First-principles data

r2SCAN run on 180° (11-20) domain wall in the R3c phase of LiNbO3, Y wall, (0001) biaxial strain ε = -3% finished: width 2ξ of the hyperbolic-tangent domain wall profile = 2.5 Å
HISS + one-dimensional multiphonon theory with HSE06 coupling run on beta-silicon nitride (P63/m, no. 176), pair made of a P dopant on a Si site and the N vacancy, nitrogen site having 3 silicon neighbours, mean distance 1.74 Å, excess of spin-up over spin-down worth 0 μB at charge 0 and 1 μB at charge -1 (remark: one charge is never the lowest (negative U); depends on where the coupling is taken; such values missed their lab check badly, and real capture can be far faster) finished: electron capture cross-section σ_n at 300 K via direct multiphonon emission, defect charge q = 0 before capture = 9.2e-17 cm²
optB88-vdW//rev-vdW-DF2 run on the reaction CH3CH2CH2CH* → CH3CH2CH2C* + H* on Al-terminated Ni2Al3(10-11) (remark: the same calculation in rev-vdW-DF2 missed its lab check) finished: forward activation barrier from the adsorbed reactant = 1.37 eV
PBE0-D3(BJ)/SMD//B3LYP-D4 with no outer waters run on the aqueous conversion of [Ce(C6H8N3O2)(H2O)7]²⁺ (tricapped trigonal prismatic, doublet, ligand bound by 1 amine N and 1 carboxyl O, protonated at ring N) to [Ce(C6H8N3O2)(H2O)6]²⁺ (tricapped trigonal prismatic, doublet, ligand bound by 1 amine N, 1 carboxyl O and 1 ring N, protonated at ring N), balanced by liquid water; ligand, in any protonation state: L-histidinate (remark: not checked against measurements) finished: standard-state Gibbs free energy change (25 °C) = -5.9 kJ mol⁻¹